Compound, Space group, Method, Remark, Total magnetic moment per atom [μB/atom], measured
Fe2CoIr intermetallic, "P4/mmm, No. 123", r²SCAN+rVV10, -, 2.28, -
barium silver vanadium oxide BaAgVO4, "P-3m1, No. 164", r²SCAN+U, -, 0.00, -
cobalt fluoride CoF4, "Fdd2, No. 43", r²SCAN+U, -, 0.00, -
calcium manganese nitride CaMnN2, "R-3m, No. 166", hybrid DFT (HSE06), -, 0.00, -
terbium palladium germanide TbPdGe2, "Immm, No. 71", DFT (r2SCAN), 4f moments left out, 0.00, -
thallium silver gold sulfide Tl2AgAuS2, "C2/c, No. 15", DFT (r2SCAN), -, 0.00, -
UO, P63/mmc, DFT (r2SCAN), -, 0.00, -
BiFeO3, Cc, DFT (r2SCAN), -, 0.00, "BiFeO3 (perovskite): saturation moment per atom 0.01 μB (in a saturating field, 5 K, weak ferromagnetism of canted antiferromagnet, epitaxial film, SQUID magnetometry)"
FeOF, Ama2, r²SCAN+U, -, 0.00, -
sodium chromium chloride Na2CrCl4, "P21/c, No. 14", r²SCAN+U+rVV10, -, 0.00, -
YMnNi intermetallic, "Cmcm, No. 63", DFT (r2SCAN), -, 1.12, -
cerium niobium oxide CeNb3O9, "Ima2, No. 46", r²SCAN+U, -, 0.00, -
zinc nickel fluoride ZnNiF4, "P21/c, No. 14", DFT (r2SCAN), -, 0.00, -
Cs2Mn2O3(SeO3)2, "R3m, No. 160", r²SCAN+U, -, 0.00, -
cobalt carbide Co4C, "Pm-3m, No. 221", DFT (r2SCAN), -, 1.36, -
lanthanum magnesium oxide LaMgO, "P4/nmm, No. 129", vdW-DF3-opt2, -, 0.00, -